{"compound": "Ag4SnSb", "space_group": "#123", "method": "HSE", "volume [Å3/atom]": 20.5}
{"compound": "Nb2V4N3", "space_group": "#5", "method": "r2SCAN+rVV10", "electronic density of states near the Fermi level (within about 0.4 eV) [states/eV per atom]": 0.561}
{"compound": "Sc2GaN3", "space_group": "#12", "method": "PET-OMAD-S (machine-learned potential)", "lowest optical-branch frequency at the BZ center (negative for an imaginary mode) [cm⁻¹]": 93.40}
{"compound": "Sc4InAl", "space_group": "#187", "method": "PET-MAD-S 1.6 (machine-learned potential)", "Hill-averaged shear modulus G_H [GPa]": 44.01, "E_VRH [GPa]": 108.0, "stiffness matrix element C11 [GPa]": 132.3, "stiffness matrix element C12 [GPa]": 48.60, "stiffness matrix element C13 [GPa]": 26.47, "stiffness matrix element C33 [GPa]": 128.1}